Calculated properties

hybrid DFT (HSE06) predicts that a substitutional Tc impurity at the Sn site (Tc_Sn) in rutile SnO₂ [No. 136] (charge +1, spin 1, about C2h symmetry, nucleus: Sn with 6 O at 2.05 to 2.13 Å, 3.74 Å from the atom with the most spin, mean of 2 alike) (remark: the isotropic part lacks core polarization) has a Fermi contact term of the ¹¹⁹Sn hyperfine interaction of -42.1 MHz and an axial component b of the tin-119 hyperfine tensor (A∥ = A_iso + 2b) of -2.57 MHz.